Simulation summary

HISS gives interstitial O₂ in low-density a-InGaZnO₄ (5.53 g/cm³) (void-adjacent site where it sits as triplet O₂ in charge state 0, neither O bonded to a metal) (remark: a learned potential made the glass; not checked against measurements, and a related check on crystals missed; one site in one model; includes a lasting rearrangement of the glass) a transition level below conduction band (0/-2) of 0.37 eV, a transition level below conduction band (0/-1) of 0.40 eV and a transition level below conduction band (-1/-2) of 0.35 eV.